Calculated properties

Formula & Case & Method & Remark & log10 of net reaction events per site per second at 150 °C, disregarding competing reactions & log10 of net reaction events per site per second at 250 °C, disregarding competing reactions & log10 of net reaction events per site per second at 350 °C, disregarding competing reactions \\
\hline
amorphous SiO$_{2}$ with 4.1 OH/nm² & reaction [CHO2]* + Ru(tmm)(CO)3 → [CHO2]Ru(tmm)(CO)2* + CO (Ru(tmm)(CO)3 = tricarbonyl(trimethylenemethane)ruthenium) at a full inhibitor layer of HCOOH (bound by HCOOH + OH* → CHO2* + H2O; 4.1 per nm²), less one molecule per cell,, 1.45 nm² supercell, gas pressure 10 Pa & transition-state theory on HSE06-D3(BJ)//r²SCAN+rVV10 & not checked against measurements; an unconfirmed saddle; one patch of a glass that a learned potential made; the slab has a lower form; with estimated vibrations & -16.2 & -13.4 & -11.5 \\